DFT results

DFT-r2SCAN gives Cl at the fcc Cu Σ27(115)[1-10] symmetric tilt grain boundary (1 solute atom per 1.00 nm²) (remark: not checked against measurements) a FS segregation energy with the solute in its most stable site on either fracture surface, substitutional site in bulk Cu as zero (negative = bound) of -4.16 eV.